| Compound | Space group | Method | Largest altermagnetic splitting [eV] | Mean altermagnetic splitting [eV] | Lead of the best altermagnetic order over the best other [meV per magnetic atom] |
|---|---|---|---|---|---|
| Fe$_{2}$VO$_{5}$ | C2/c, monoclinic | r2SCAN+U | 0.45 | 0.165 | 19.5 |
| Cu$_{2}$SiO$_{4}$ | P4$_{2}$/mcm, tetragonal | r2SCAN+U | 0.20 | 0.029 | 0.0 |
| copper trifluoride | R-3c, rhombohedral | r2SCAN+U+rVV10 | 0.19 | 0.025 | 34.0 |
| CeMnCl6 | P2/c | r2SCAN+U | 0.11 | 0.018 | 0.9 |
| Cs$_{3}$Mn$_{3}$InAsF$_{9}$ | C222, orthorhombic | r2SCAN | 0.31 | 0.106 | 2.0 |
| TiTcO$_{4}$ | P2$_{1}$/c, monoclinic | r2SCAN | 0.26 | 0.056 | -0.3 |
| iron(III) vanadate | I4$_{1}$md, tetragonal | r2SCAN+U | 0.62 | 0.106 | 8.5 |
| V$_{2}$SiO$_{5}$ | Fddd, orthorhombic | r2SCAN+U | 0.16 | 0.048 | 0.8 |